Computed values

When Mn2Ni4InSb (space group R-3m) (+0.5% biaxial strain in the (0001) plane) is calculated with PET-OMat-S (machine-learned potential), the strain energy is 0.567 meV atom⁻¹ and the mean in-plane stress σ_∥ (positive = tensile) is 1.307 GPa.
When orthorhombic SnGeSi (space group Imm2) (-0.8% equibiaxial strain in (100)) is calculated with GFN1-xTB (tight binding), the strain energy is 1.175 meV atom⁻¹ and the mean in-plane stress σ_∥ (positive = tensile) is -0.857 GPa.
When cubic ordered Zn₀.₂₅Cd₀.₇₅Te (space group P4̄3m) (-3.6% strain along the [110] axis, no transverse cell relaxation) is calculated with DFT-PBE, the strain energy is 8.722 meV atom⁻¹ and the uniaxial stress σ (positive in tension) is -2.311 GPa.
When CdZn4S5 (space group R3m) (+2.25% uniaxial strain along [0001], other dimensions held) is calculated with Stillinger-Weber (force field), the strain energy is 3.507 meV atom⁻¹ and the uniaxial stress σ (positive in tension) is 2.268 GPa.
When monoclinic La₂Y₃LuO₉ (space group Cm) (-2% equibiaxial strain in (100)) is calculated with DFT-PBE, the strain energy is 9.267 meV atom⁻¹ and the mean in-plane stress σ_∥ (positive = tensile) is -4.984 GPa.
When cubic BaTiO3 (space group Pm-3m) (+2% biaxial strain in the (001) plane, other dimensions held) is calculated with DFT-PBE, the strain energy is 11.11 meV atom⁻¹ and the mean in-plane stress σ_∥ (positive = tensile) is 6.753 GPa.
When trigonal W₂MoS₆ (space group P3m1) (-1.5% equibiaxial strain in (0001)) is calculated with PET-MAD-S 1.6+D3(BJ) (machine-learned potential), the strain energy is 8.155 meV atom⁻¹ and the mean in-plane stress σ_∥ (positive = tensile) is -4.925 GPa.
We ran MACE-MPA-0 (machine-learned potential) on ScAl3O6 (space group R3) (-1.5% biaxial strain in the (0001) plane, other dimensions held) and found that its strain energy is 7.505 meV atom⁻¹ and its mean in-plane stress σ_∥ (positive = tensile) is -8.778 GPa.
We ran DFT-PBEsol on a sheet of SnSSe (+4.8% biaxial strain in its plane) and found that its strain energy is 43.34 meV atom⁻¹ and its avg. in-plane σ_2D (tension > 0) is 3.253 N/m.
When monoclinic Ti₃Se₄ (space group C2/m) (shear strain of +3% between the [001] and [010] directions) is calculated with PET-OMat-S (machine-learned potential), the strain energy is 2.144 meV atom⁻¹ and the shear stress component is 1.160 GPa.
When hexagonal Ti₃Co₃Ge₂Si (space group P6̄) ((101̄0)-plane biaxial strain: +3%, cell clamped out of plane) is calculated with PET-OMat-S (machine-learned potential), the strain energy is 26.67 meV atom⁻¹ and the mean in-plane stress σ_∥ (positive = tensile) is 9.860 GPa.
We ran DFT-PBE on trigonal Rb₂SnF₆ (space group P3̄) (shear strain of +3.6% between the [0001] and [11̄00] directions) and found that its strain energy is 0.493 meV atom⁻¹ and its shear stress component is 0.237 GPa.
When trigonal TiSnS₃Se (space group P3m1) (-3% equibiaxial strain in (0001)) is calculated with PET-OMat-S+D3(BJ) (machine-learned potential), the strain energy is 18.64 meV atom⁻¹ and the mean in-plane stress σ_∥ (positive = tensile) is -4.852 GPa.
We ran PBEsol+D3(BJ) on rhombohedral InSbSe₂Te (space group R3m) (+1% equibiaxial strain in (0001)) and found that its strain energy is 1.157 meV atom⁻¹ and its mean in-plane stress σ_∥ (positive = tensile) is 0.787 GPa.
We ran DFT-PBEsol on tetragonal Ca₃BN₃ (space group P4/mmm) (+2.25% strain along the [100] axis, no transverse cell relaxation) and found that its strain energy is 3.620 meV atom⁻¹ and its uniaxial stress σ (positive in tension) is 3.720 GPa.
When monoclinic In₇GaTe₄Se₄ (space group Pm) (+2% strain along the [100] axis, no transverse cell relaxation) is calculated with r2SCAN+D3(BJ), the strain energy is 2.348 meV atom⁻¹ and the uniaxial stress σ (positive in tension) is 1.203 GPa.
When ScInGa2O6 (space group R3) (-1.5% biaxial strain in the (0001) plane, other dimensions held) is calculated with PET-OMAD-S (machine-learned potential), the strain energy is 7.520 meV atom⁻¹ and the mean in-plane stress σ_∥ (positive = tensile) is -7.683 GPa.
We ran DFT-PBEsol on LiInO2 (space group I41/amd) (-3.6% biaxial strain in the (001) plane) and found that its strain energy is 20.57 meV atom⁻¹ and its mean in-plane stress σ_∥ (positive = tensile) is -7.964 GPa.
When TiO₂-II (+1.5% equibiaxial strain in (010)) is calculated with Buckingham (force field), the strain energy is 5.225 meV atom⁻¹ and the mean in-plane stress σ_∥ (positive = tensile) is 5.514 GPa.
When Zr2Br5Cl3 (space group P1) (-1.2% biaxial strain in the (010) plane) is calculated with PBE+D3(BJ), the strain energy is 1.138 meV atom⁻¹ and the mean in-plane stress σ_∥ (positive = tensile) is -0.425 GPa.
When monoclinic ordered Si₀.₁₂₅Ge₀.₈₇₅ (space group Cm) (+1% equibiaxial strain in (010)) is calculated with Tersoff (force field), the strain energy is 2.435 meV atom⁻¹ and the mean in-plane stress σ_∥ (positive = tensile) is 1.722 GPa.
We ran PET-OMAD-S+D3(BJ) (machine-learned potential) on trigonal Sn₃S₅Se (space group P3m1) (under uniaxial strain of +2% in the [112̄0] direction) and found that its strain energy is 2.679 meV atom⁻¹ and its uniaxial stress σ (positive in tension) is 1.960 GPa.
We ran DFT-PBEsol on trigonal ordered In₀.₅Ga₀.₅Sb (space group P3m1) ((0001)-plane biaxial strain: +2%, cell clamped out of plane) and found that its strain energy is 7.328 meV atom⁻¹ and its mean in-plane stress σ_∥ (positive = tensile) is 2.064 GPa.
When trigonal ordered Sn₀.₂Si₀.₈C (space group P3m1) (-2.4% equibiaxial strain in (0001)) is calculated with DFT-PBEsol, the strain energy is 21.77 meV atom⁻¹ and the mean in-plane stress σ_∥ (positive = tensile) is -13.15 GPa.